First-principles data

hydrogen interstitial (H_i) in a-In-Ga-Zn-O with In:Ga:Zn = 4:1:1, 174-atom cell, configuration 3 by HSE06 (remark: a learned potential made the glass; the activation energy is too high, to judge by measurements) -> long-range migration enthalpy E$_{m}$ from the ground-state site, q = +1 1.34 eV
gaseous ZrClBr2, name: dibromochlorozirconium by binary-encounter-Bethe (BEB) theory on Hartree-Fock orbitals with an ωB97M-V threshold (remark: not checked against measurements; Hartree-Fock's electronic state may differ from DFT's) -> electron-impact ionization rate constant (Maxwellian EEDF, T$_{e}$ = 2 eV) 4.7e-16 m³/s, electron-impact ionization rate constant (Maxwellian EEDF, T$_{e}$ = 3 eV) 3.7e-15 m³/s, electron-impact ionization rate constant (Maxwellian EEDF, T$_{e}$ = 5 eV) 2.3e-14 m³/s, electron-impact ionization rate constant (Maxwellian EEDF, T$_{e}$ = 10 eV) 1.1e-13 m³/s
the gas-phase dissociation Ni(CO)3(thf)⁺ → Ni(CO)3⁺ + THF, thf: tetrahydrofuran by ωB97M-V//ωB97X-D3(BJ) (remark: not checked against measurements; the double hybrid and the other functionals disagree) -> energy change on dissociation at 0 K 1.47 eV
Cu + Ru system (two neutral atoms in free space), most stable electronic state found within the spin-unrestricted approach by scalar-relativistic Hartree-Fock (remark: unlike r2SCAN's) -> N↑ − N↓ at 1.5 Å separation 3
CH$_{3}$C(CH$_{3}$)O on the mixed silicon/titanium-terminated Ti$_{5}$Si$_{3}$ (0001) surface by detailed balance with unit sticking on RPBE//rev-vdW-DF2 (remark: the same calculation in rev-vdW-DF2 missed its lab check on binding energies; its magnetic state may differ from rev-vdW-DF2's; the program warned about an electronic state) -> log10 of the desorption rate constant in s⁻¹ at 200 °C 2.8, log10 of the desorption rate constant in s⁻¹ at 300 °C 5.4, log10 of the desorption rate constant in s⁻¹ at 400 °C 7.3
ZnInGaO$_{4}$ (R3m, rhombohedral), $\mathrm{Ag_{Zn}}$ center, using elemental reference phases for the atomic chemical potentials by r2SCAN with HSE06 band edges (remark: not checked against measurements) -> E$_{form}$ (E$_{F}$ at midgap) 4.03 eV, most stable charge state with the Fermi level at midgap 0.00 e
amorphous Ga-Zn oxide (Ga:Zn = 2:1), Ga atom (bonded to 4 O at 1.78 to 1.88 Å), defect-free, quenched sample 1 by r2SCAN with semicore states (remark: such values missed their lab check; a learned potential made the glass) -> ⁷¹Ga NMR quadrupolar coupling parameter C_Q -19.8 MHz
a free-standing (101) film of 8 cation layers cut from polar orthorhombic (Pca21) ZrO2, polar axis c, in-plane lattice relaxed, with areas as cut, bare, faces named by its polarization as cut by r2SCAN+rVV10 (remark: not checked against measurements; the film left that phase as it relaxed, and what it became depends on the search) -> effective coordination number in cation layer 7, counted from the positively polarized surface 6.3, effective coordination number in cation layer 8, counted from the positively polarized surface 5.7
SiH3 adsorbed on Co/Si-terminated CoSi(100) precovered with 8.5 Cl per nm², 1.17 nm² cell by rev-vdW-DF2 (remark: this method missed its lab check on clean surfaces; the surface itself rearranges) -> formation energy referenced to gas-phase SiH$_{4}$ and H$_{2}$ 0.04 eV, change in adsorption energy relative to the clean surface (positive = weaker binding) 1.25 eV
Se + I system (two neutral atoms in free space), lowest-energy electronic solution found, vs. two non-interacting atoms by scalar-relativistic r2SCAN (remark: not checked against measurements) -> pair interaction energy at an interatomic distance of 2.2 Å -1.769 eV, pair interaction energy at an interatomic distance of 2.4 Å -2.365 eV
BN (F-43m), interstitial Ta by r2SCAN (remark: the spin is unsure; a lower state may be missing) -> number of unpaired spins in charge state +3 0.0, number of unpaired spins in charge state +2 1, number of unpaired spins in charge state +1 0.0, number of unpaired spins in charge state -1 0.0, Ta site-projected magnetic moment inside the PAW augmentation sphere, defect charge +2 0.13 μB
Na + Ta system (two neutral atoms in free space), lowest-energy electronic solution found, vs. two non-interacting atoms by scalar-relativistic Hartree-Fock (remark: not checked against measurements; lacks spin-orbit coupling, which matters here) -> pair interaction energy at an interatomic distance of 0.9 Å 143.9 eV, pair interaction energy at an interatomic distance of 1 Å 96.57 eV, pair interaction energy at an interatomic distance of 1.1 Å 65.49 eV, pair interaction energy at an interatomic distance of 1.2 Å 43.69 eV, pair interaction energy at an interatomic distance of 1.3 Å 29.23 eV, pair interaction energy at an interatomic distance of 1.4 Å 19.81 eV
amorphous TiO$_{2}$ surface bearing 4.1 OH groups per nm², reaction [C5H5N]H* + Hf(NMe2)4 → [C5H5N]Hf(NMe2)3* + HNMe2 (Hf(NMe2)4 = tetrakis(dimethylamido)hafnium) at a full inhibitor layer of pyridine (bound by pyridine + H* → C5H6N*; 1.4 per nm²), less one molecule per cell,, A = 1.46 nm² per cell by r2SCAN+rVV10 (remark: not checked against measurements; a product has no bond to the surface, and might desorb; one patch of a glass that a learned potential made) -> ΔE, separated reactants → adsorbed products -1.67 eV, ΔE, separated reactants → separated products -0.65 eV
orthorhombic (oIII, Pca2_1) ZrO$_{2}$ with 6.25% of its oxygen sites left vacant without charge compensation, stress-free Zr$_{32}$O$_{60}$ supercell, uniform ferroelectric switching through the tetragonal phase by r2SCAN+rVV10 -> volume per cation at the transition state 33.81 Å3, calculated energy band gap (at the transition state) 1.30 eV
amorphous In-Ga-Zn-O (In:Ga:Zn = 1:1:2), O atom (bonded to 1 In and 3 Zn; 3.89 Å from the defect) at interstitial H (charge +1; as a hydroxyl; nearest metals Zn at 2.3 Å, In at 2.6 Å, In at 2.8 Å, Ga at 2.8 Å and Zn at 3.3 Å) by HSE06 on r2SCAN geometries (remark: such values missed their lab check; a learned potential made the glass) -> ¹⁷O NMR quadrupolar coupling parameter C_Q 4.29 MHz
the aqueous cleavage of the Si-O bond of Si(OH)3-OPO(OH)2 (a cluster model of phosphosilicate glass) by HF with H3O⁺, 3 further explicit waters, etchant at 1 mol/L, its parts already together, associative path by ωB97M-V/SMD//B3LYP-D4 (remark: this method missed its lab check) -> G$_{rel}$ of the product complex (25 °C, reference: infinitely separated reactants) -28.0 kJ mol⁻¹